Calculated properties

1. IrPdGe (P4/nmm), Al substituting for Ge, 1 in 8: optB88-vdW (remark: doubtful: it includes the strain energy of another functional's geometry) substitution energy -1.01 eV
2. rhombohedral FeCoSi4 (R-3m, rhombohedral): SevenNet-l3i5 (machine-learned potential) elastic constant C44 26.49 GPa, Poisson's ratio (Hill average) 0.450, longitudinal speed of sound in a polycrystal 6.386 km/s, transverse speed of sound in a polycrystal 1.929 km/s, elastic Debye temperature 279.1 K
3. tetragonal CsK3Li2La2Cl12 (P-4m2, tetragonal): PET-OMat-S (machine-learned potential) volume 30.6 Å³ per atom
4. CuAuSn (I4/mmm), (001) surface, 6.5 Å film: GGA-PBEsol (remark: doubtful) density of states within about 0.2 eV of the Fermi level 0.321 states/eV per atom
5. (110)-oriented tetragonal CuAlTe2 surface (I-42d, tetragonal), 10.8 Å film: PET-OMat-S (machine-learned potential) surface energy 0.32 J/m²
6. (110)-oriented tetragonal NiCuAl2 surface (P4/mmm, tetragonal), 8.3 Å film: GGA-PBE density of states within about 0.2 eV of the Fermi level 0.381 states/eV per atom
7. InAs, (110)-oriented film, about 9 Å thick, with N for the outermost As: HSE06@PBE (remark: doubtful: the gap is so narrow that the bands may be crossed or inverted) calculated smallest direct gap 0.102 eV
8. orthorhombic CoCuBC (Amm2, orthorhombic), Al substitutional on Co, 1 in 8: GGA-PBEsol lattice constant a 2.707 Å, lattice constant b 3.288 Å, lattice constant c 7.359 Å, mean distance from the doped site to its 7 nearest neighbours 2.242 Å, change in volume per atom 1.623 %
9. (010)-oriented orthorhombic La2OS2 surface (Pnma, orthorhombic), 4.1 Å film: PBE+D3(BJ) calculated band gap 2.65 eV
10. orthorhombic GaAlNP (Pmm2, orthorhombic), Zn substitutional on Ga, 1 in 8: GGA-PBE substitution energy 0.56 eV
11. triclinic Ta3Al2SiC5 (P1, triclinic): RPBE (remark: doubtful: the cell and its end members may not have kept one structure) energy of mixing from Ta3Si3C5 and Ta3Al3C5 in the Cm structure 56.26 meV/atom
12. H2CdO2 (P-3m1), sheet, 3 layers: r2SCAN+D3(BJ) cleavage energy 0.61 J/m²